Task: estimate the a learned potential, on slabs that it relaxed and DFT didn't result for Tl2Ni3Fe3Te6 (P-6).
Answer: Wulff-averaged surface energy from slabs optimized by a machine learning interatomic potential without DFT relaxation 0.39 J/m², area fraction of the dominant facet family in the Wulff shape (MLIP-relaxed slabs, no DFT relaxation) 66 %, Wulff shape flatness (MLIP-relaxed slabs, no DFT relaxation) 1, elongation of the Wulff polyhedron based on surface slabs relaxed by a machine-learned force field instead of DFT 2.18 and equilibrium morphology sphericity (slabs optimised by ML potential, not by DFT) 0.87

Q: What does a learned potential, on slabs that it relaxed and DFT didn't give for Tl2Ti4O9 (C2/m)?
A: The Wulff-averaged surface energy from slabs optimized by a machine learning interatomic potential without DFT relaxation is 0.45 J/m², the area fraction of the dominant facet family in the Wulff shape (MLIP-relaxed slabs, no DFT relaxation) is 60 %, the Wulff shape flatness (MLIP-relaxed slabs, no DFT relaxation) is 2.91, the elongation of the Wulff polyhedron based on surface slabs relaxed by a machine-learned force field instead of DFT is 1.22 and the equilibrium morphology sphericity (slabs optimised by ML potential, not by DFT) is 0.70.